DFT results

With r2SCAN+rVV10, we obtain for the band of the Si-O stretch of OH bonded to Hf and Si (mixed with the Si-O stretch of OH bonded to Ga and Si; one mode per cell) at the reacting site after the step Ga-O-H* + HfCl4 → Ga-O-HfCl3* + HCl (earlier: GaMe3 binds at O-H and loses Me as CH4, then H2O replaces the grafted group's Me with OH, releasing CH4 (twice)) on α-cristobalite SiO2(101) surface with 4.9 single silanol groups per nm² (1.6 nm² surface cell) (remark: not checked against measurements; the product may have lower forms) an absolute IR intensity A per cell (E-field perpendicular to the surface) of 57 km/mol.